Computed values

* GaAlNAs [No. 156]: PBEsol lattice constant a 3.564 Å, lattice constant c 5.989 Å, density 4.678 g/cm³, mean distance to the nearest neighbour 2.060 Å, shortest distance from N to its first shell of neighbours 1.882 Å, longest distance from N to its first shell of neighbours 2.125 Å
* Sn3SiC4 [P-43m]: RPBE hole mass (harmonic mean over directions) 0.506 m_e
* epsilon-copper(I) antimonide: PBE density of states within about 0.2 eV of the Fermi level 0.281 states/eV per atom
* CsNbF6 [R-3], -1.5% uniaxial strain along [0001], other dimensions held: HSE06@PBE calculated smallest direct gap 8.352 eV
* cubic strontium titanium trioxide [No. 221]: PBEsol lowest optical phonon at the zone centre (negative if imaginary) -69.96 cm⁻¹, mean electronic relative permittivity 6.378 [experimental value: electronic permittivity = 6.2 (square of refractive index)]
* W2Se3S, sheet: HSE06@PBE ionization potential 5.37 eV
* NbWMo2Se8 [No. 156]: PBEsol (remark: doubtful: it includes the strain energy of another functional's geometry) energy of formation -0.71 eV per atom
* SmZnSi [No. 129], -4.5% strain applied along the [100] axis: PBE net moment 2.01 μB per atom
* GeAs2STe3, 2D sheet: LDA calculated smallest direct gap 0.225 eV
* Mo4S3Te5 [Cm], -0.75% uniaxial strain along [100]: rev-vdW-DF2 volume 22.5 Å³ per atom
* tetragonal PbVO3: r²SCAN net moment 0.20 μB per atom
* FePd2PtNi4 [No. 99]: MACE-MPA-0 (machine-learned potential) volume 12.9 Å³ per atom